DFT results

CrIr3 (space group Pm-3m, No. 221), +2.25% [110]/[001] shear strain by r2SCAN meta-GGA -> theoretical band gap 0.00 eV
ZrIr6Al (space group P4/mmm, No. 123), +2% strain along the [001] axis, no transverse cell relaxation by DFT (PBEsol) -> density of states within about 0.2 eV of the Fermi level 0.888 states/eV per atom, energy relative to the unstrained cell 7.302 meV/atom, uniaxial stress, positive in tension 7.575 GPa
PbHfN2O8 (space group P-3, No. 147) by DD-r2SCANH -> theoretical smallest direct gap 6.618 eV
MgTiCl6 (space group P-3, No. 147) by r2SCAN meta-GGA (remark: doubtful) -> hole mass (harmonic mean over directions) 3.113 m_e